{"compound": "triclinic Au2HPS4", "space_group": "P1", "system": "+1% biaxial strain in the (001) plane", "method": "r²SCAN", "longest distance from H to its first shell of neighbours [Å]": 1.351, "strain normal to the (001) plane [%]": -0.498}
{"compound": "orthorhombic PH2F3", "space_group": "Cmcm", "system": "at 1 GPa", "method": "HSE06+D3", "longest distance from H to its first shell of neighbours [Å]": 1.379, "change in volume [%]": -6.721}
{"compound": "monoclinic HSbS2", "space_group": "C2/m", "system": "+1.6% biaxial strain in the (010) plane", "method": "r2SCAN+D3(BJ)", "longest distance from H to its first shell of neighbours [Å]": 1.351, "strain normal to the (010) plane [%]": -0.358}
{"compound": "orthorhombic CsHO", "space_group": "Cmc21", "system": "+1.5% biaxial strain in the (001) plane", "method": "r²SCAN", "longest distance from H to its first shell of neighbours [Å]": 0.971, "strain normal to the (001) plane [%]": -1.522}